Computed values

transition-state theory on HSE06-D3(BJ)//r2SCAN+rVV10 predicts that the reaction N-H* + Hf(NMe2)4 → N-Hf(NMe2)3* + HNMe2 (Hf(NMe2)4 = tetrakis(dimethylamido)hafnium) at a full inhibitor layer of butyltrihydroxysilane (bound by Si(nBu)(OH)3 + NH2* → SiC4H11O3* + NH3; 3.4 per nm²), less one molecule per cell, on amorphous Si3N4 with 4.3 NH2 and 4.3 NH per nm² (1.16 nm² cell, gas at 10 Pa) (remark: not checked against measurements; an unconfirmed saddle; its edge-sharing tetrahedra may be unusually reactive; one patch of a glass that a learned potential made; the reference layer relaxed to a lower form; the slab has a lower form; with estimated vibrations) has a log10 of the forward rate constant from the adsorbed state (s⁻¹) at 250 °C of -5.9.
DFT (r2SCAN) predicts that an O atom (bonded to 2 Ga and 1 Zn; 3.45 Å from the defect) at interstitial H (charge +1; as a hydroxyl; nearest metals Zn at 2.4 Å, Zn at 2.5 Å, In at 2.7 Å, Ga at 3.5 Å and In at 3.6 Å) in amorphous InGaZnO4 of low density (5.24 g/cm³) (remark: such values missed their lab check; a learned potential made the glass) has a ¹⁷O C_Q of -5.78 MHz and an EFG asymmetry parameter η of 0.65.
rev-vdW-DF2 predicts that the reaction cyclo[CCH2CH2CHCHCHCH2CH]* → cyclo[CCCH2CH2CHCHCHCH2]* + H* on Rh(211) (remark: this method missed its lab check) has an E<sub>a</sub> from the adsorbed reactant of 0.37 eV.
rev-vdW-DF2 gives the fragmentation of adsorbed SiHCH<sub>3</sub> into CH<sub>3</sub> and SiH adspecies on Si-terminated NiSi<sub>2</sub>(111) (remark: this method missed its lab check) an E<sub>a</sub> from the adsorbed reactant of 1.30 eV.